| formula | symmetry | functional | c44 [GPa] | Voigt-Reuss-Hill Poisson ratio ν_VRH | empirical-model Hv [GPa] | aggregate compressional wave velocity VP [km/s] | speed of sound (shear waves, polycrystal) [km/s] | elastic Debye temperature θD [K] |
|---|---|---|---|---|---|---|---|---|
| InAl2As3 | P3m1 | PET-OMAD-S (machine-learned potential) | 26.48 | 0.288 | 4.617 | 4.819 | 2.628 | 300.1 |